rock-salt InSe [Fm-3m]
functional: GGA-PBEsol
ΔHf: -0.44 eV per atom
lab value: InSe (phase not stated): formation enthalpy = -118 kJ/mol, or -0.6115 eV/atom (powder, 298.15 K, uncertainty 13 kJ/mol, auxiliary data not documented, oxygen combustion calorimetry)

Cu2TlBSe4 [I-4]
functional: HSE06 hybrid DFT
ΔHf: -0.26 eV per atom

Ba2SeH2 [P-3m1]
functional: r2SCAN meta-GGA
ΔHf: -1.31 eV per atom

ordered Al0.75Ga0.25Te0.5Se0.25S0.25 [Cm]
functional: LAK
remark: doubtful: it includes the strain energy of another functional's geometry
ΔHf: -0.61 eV per atom

LaFBrI [R3m]
functional: RPA@r2SCAN
ΔHf: -2.88 eV per atom

RbK3AuICl2 [Pm]
functional: MACE-MPA-0 (machine-learned potential)
ΔHf: -1.49 eV per atom

Zr2Nb2CN3 [Cmmm]
functional: MS-B86bl
ΔHf: -1.13 eV per atom

AgCd2BO4 [I-42m]
functional: HSE06 hybrid DFT
ΔHf: -1.30 eV per atom